formula & method & remark & thermochemical threshold at 0 K [eV] \\
\hline
the gas-phase dissociative ionization e⁻ + MnI(CO)4 → MnI(CO)3 + CO⁺ + 2 e⁻ & PBE0-D3(BJ)//ωB97X-D3(BJ) & not checked against measurements; a ground state's spin is unsure & 15.27 \\